## Rb5Sc3Sb2Se10 (space group C2/m)
mBJ results
calculated offset of the smallest direct gap above Eg from the modified Becke–Johnson (mBJ) potential: 0.00 eV

## KGa3 (space group I-4m2)
mBJ results
calculated offset of the smallest direct gap above Eg from the modified Becke–Johnson (mBJ) potential: 0.12 eV